DFT results

* VMoSb4 (space group Cm), Re substituting for Mo, 1 in 6: MACE-MPA-0 (machine-learned potential) substitution energy E_sub 0.76 eV
* AgCu2Al4 (space group I4mm), (100) surface, 6.9 Å film: r2SCAN (remark: doubtful: the cell's symmetry or starting geometry may have kept it from a lower structure) mean density of states in a window of roughly ±0.2 eV centred on EF 0.355 states/eV per atom